First-principles data

According to HSE06 fit to orders, CuLaO$_{6}$Re$_{2}$ (No. 155) (transition: Néel) has a molecular-field Néel point (HSE06 fit to ordered spin states) of 1410 K, a Weiss temperature θ from exchange constants fitted to HSE06 spin-configuration energies of -1686 K, a magnon bandwidth from HSE06 energy mapping of 245 meV and a spin-wave speed c from a spin model fitted to HSE06 energies of magnetic orderings of 80.5 km/s.
At the HSE06 fit to orders level, BiRuO4 (C2/c) (transition: Néel) shows a molecular-field Néel point (HSE06 fit to ordered spin states) of 406 K, a Weiss temperature θ from exchange constants fitted to HSE06 spin-configuration energies of -610 K, a magnon bandwidth from HSE06 energy mapping of 71 meV and a spin-wave speed c from a spin model fitted to HSE06 energies of magnetic orderings of 36.7 km/s.